DFT results

r2SCAN+rVV10 run on pristine monoclinic HfO2(-111), C atom (bonded to 3 H and Al; C-Al 1.99 Å) of intact adsorbed AlMe3, coverage = 0.76/nm2 finished: d(C–H) = 1.10 Å, height h above the top non-H atom of the adsorbate-free slab = 1.8 Å
r2SCAN+rVV10 run on pristine (0001) facet of hexagonal-phase La2O3, C atom (bonded to 3 H and C) of intact adsorbed EtSH, coverage = 0.83/nm2 (remark: at best metastable, as a reacted form is lower) finished: d(C–H) = 1.09 Å, r(C-C) = 1.52 Å, height h above the top non-H atom of the adsorbate-free slab = 3.0 Å
r2SCAN+rVV10 run on amorphous SiO2 with a surface fluorine density of 4.1 nm⁻², C atom (bonded to 2 H, N and C) of intact adsorbed (3-aminopropyl)triethoxysilane, coverage = 0.69/nm2 (remark: one small patch, and a learned potential made the glass; the surface is metastable, as it has a lower form) finished: d(C–H) = 1.09 Å, d(C–N) = 1.50 Å, r(C-C) = 1.52 Å, height h above the top non-H atom of the adsorbate-free slab = -1.3 Å
r2SCAN+rVV10 run on (2×2)-O/Ru(0001) (0.25 ML, hcp hollow), C atom (bonded to 2 H and 2 F) of intact adsorbed CH2F2, coverage = 0.99/nm2 finished: d(C–H) = 1.09 Å, shortest C-F bond distance = 1.34 Å, maximum C–F bond length = 1.41 Å, height h above the top non-H atom of the adsorbate-free slab = 2.1 Å
r2SCAN+rVV10 run on pristine monoclinic ZrO2(-111), C atom (in CH3Cl2Si; bonded to 3 H and Si) of reacted SiMeCl3 (split into CH3Cl2Si (on O and Zr) and Cl (on Zr)), coverage = 0.75/nm2 (remark: other products may be lower) finished: d(C–H) = 1.09 Å, d(C–Si) = 1.83 Å, height h above the top non-H atom of the adsorbate-free slab = 3.0 Å
r2SCAN+rVV10 run on clean (110) surface of copper, C atom (in C6H5CoO; bonded to H, 2 C and Co; one of 3 alike) of the adsorbed product of the step CoCp(CO)2 → Co(C5H5)(CO)* + CO*, coverage = 0.93/nm2 (remark: the product may have lower forms) finished: d(C–H) = 1.08 Å, r(C-C) = 1.42 Å, d(C–Co) = 2.09 Å, height h above the top non-H atom of the adsorbate-free slab = 3.0 Å
r2SCAN+rVV10 run on hydroxylated α-Al2O3(1-102), with 4.1 terminal OH and 4.1 bridging OH per nm², C atom (bonded to H and 2 C; 3.2 Å above the adsorbate-free surface's top heavy atom) of intact adsorbed pyridine, coverage 0.82 per nm² finished: d(C–H) = 1.08 Å, C-C bond length (min) = 1.38 Å, length of the longest carbon–carbon bond = 1.39 Å